First-principles data

Within r²SCAN+rVV10, the reaction GeH3(g) + H* → GeH4(g) (abstraction by a radical) at a surface Sn atom next to Ge on H-covered Ge(001)-2×1 (2.56 nm² cell) (remark: not checked against measurements) is found to have an E(separated products) − E(separated reactants) of -0.92 eV, a reaction energy to the adsorbed product state, referenced to the separated reactants, before desorption of -1.07 eV and a product desorption energy of 0.16 eV.
Within r²SCAN+rVV10, the reaction Zr-O + HCl → Zr-Cl + H-O of one molecule with one Zr-O bond in amorphous Zr2Al2O7 (at one 2.06 Å bond picked for a low transition state, with the attacked Zr bonded to 7 O, and the leaving O to 1 Al and 2 Zr at angles of 101° and 137° to the bond, in the product) (remark: a learned potential made the glass; other bonds change too; the molecule falls apart with no barrier; the attacked bond doesn't fully break) is found to have a Bader atomic charge Q of the attacked zirconium centre of 2.66 e, a Bader charge of the leaving oxygen of -1.44 e, a net Bader charge on the reacting molecule's Cl of -0.80 e and a net atomic charge of the transferred H from Bader analysis of 0.64 e.
An O atom (bonded to 1 In and 2 Zn at 1.88 to 2.12 Å) in amorphous In-Ga-Zn oxide (In:Ga:Zn = 5:1:6) (defect-free, quenched sample 6) was studied in HSE06 on r²SCAN geometries (remark: such values missed their lab check; a learned potential made the glass), where its C_Q (e²qQ/h) of ¹⁷O equals 3.66 MHz.
Within DFT-PBEsol, an ordered alloy formed by replacing 1 out of every 16 Mo atoms with Cu in Mo (molybdenum) in Im$\bar{3}$m (neutral Mo15Cu cell of symmetry Pm-3m) is found to have a lattice constant a$_{avg}$ expressed for the parent unit cell of 3.119 Å.
A Ca substitutional on As (CaAs) in As$_{2}$Se$_{3}$ (diarsenic triselenide) in C2/m (on the 4i site with 6 Se neighbours at a mean 2.68 Å) was studied in r²SCAN+rVV10 with HSE06 band edges (remark: a further charge may be stable; this method missed its lab check), where its maximum stable charge state equals 0.00 e and its lowest stable charge state equals -1 e.
the reaction Cu(hfac)(cod)(g) + 2/3 [AlH(CH3)2]3(g) → CuAl(s) + Al(hfac)(CH3)2(g) + cod(g) + 2 CH4(g) (cod: 1,5-cyclooctadiene, hfac: hexafluoroacetylacetonate) was studied in r²SCAN+rVV10//rev-vdW-DF2 (remark: this method missed its lab check, putting depositions too far uphill), where its ΔE$_{elec}$ of reaction equals -3.00 eV, its ΔG at 200 °C with each gas at 1 bar equals -4.28 eV, its ΔG at 300 °C with each gas at 1 bar equals -4.56 eV and its ΔG at 400 °C with each gas at 1 bar equals -4.83 eV.
Within transition-state theory with Eckart tunneling on PW6B95-D3(BJ)//ωB97X-D3(BJ), the reaction CpIn(g) + CH$_{3}$OH(g) → In(CH$_{3}$O)(g) + C5H6(g) (remark: the same calculation in ωB97M-V missed its lab check on rates) is found to have a log10 k at 100 °C (high-pressure limit, k in cm³ molecule⁻¹ s⁻¹) of -23.1, a log10 k at 200 °C (high-pressure limit, k in cm³ molecule⁻¹ s⁻¹) of -21.1, a log10 k at 300 °C (high-pressure limit, k in cm³ molecule⁻¹ s⁻¹) of -19.7 and a log10 k at 400 °C (high-pressure limit, k in cm³ molecule⁻¹ s⁻¹) of -18.7.
The recoil ejection of Si(OH) from the surface of reconstructed amorphous SiO$_{2}$ with OH (kick along the outward normal to the group Si(OH) as a whole, which has 3 Si-O bonds to the surface and whose Si lies 1.69 Å below the highest atom, 1.45 nm² cell at 0 K, one trajectory after a recoil of 25.65 eV) was studied in r²SCAN molecular dynamics (remark: a learned potential made the glass), where its Δz(Si(OH), t = 5.13 fs) equals 0.53 Å, its Δz(Si(OH), t = 10.38 fs) equals 1.01 Å, its Δz(Si(OH), t = 17.06 fs) equals 1.54 Å, its Δz(Si(OH), t = 24.55 fs) equals 2.04 Å, its Δz(Si(OH), t = 33.16 fs) equals 2.53 Å and its Δz(Si(OH), t = 43.54 fs) equals 3.05 Å.
Ta on Al's site in alpha-Al2O3 in R-3c (net spin 2 μB at charge 0 and 3 μB at charge -1) was studied in DD-r²SCAN (remark: such values missed their lab check), where its emission FWHM at 0 K for electron capture in charge state 0 equals 0.73 eV and its free-to-bound emission linewidth at 0 K (hole capture in charge state -1) equals 0.75 eV.
The reaction H(g) → H(surface) on initially bare Ru(10-10), after adsorbing 4.4 H per nm² (0.92 nm² cell) was studied in r²SCAN+rVV10 (remark: this method missed its lab check; its electronic state is in doubt; r2SCAN+rVV10's magnetism here may be an artefact), where its integral reaction energy at this coverage, averaged from zero coverage equals -2.97 eV.
GaSb (F-43m) with Ca on 3.12% of the Ga sites (5.5×10²⁰ cm⁻³) (periodic array of neutral dopants, at the undoped r2SCAN+rVV10 lattice, site symmetry 3m, no spin-orbit coupling) was studied in DFT-r2SCAN (remark: not checked against measurements; another form is close in energy, and other methods may prefer it), where its cell volume times rms matrix element of the dopant potential between valence states separated by 0.52 Å⁻¹ and lying 0.30 eV from the band edge equals 87 eV Å³.
Within ωB97M-V//ωB97X-D3(BJ), the electron-induced fragmentation of a free BH$_{2}$(NiPr$_{2}$) molecule into BH$_{2}$ + NiPr$_{2}$⁺ + 2e⁻ with the ion in a rearranged structure (remark: not checked against measurements) is found to have a thermodynamic threshold energy at 0 K of 10.22 eV.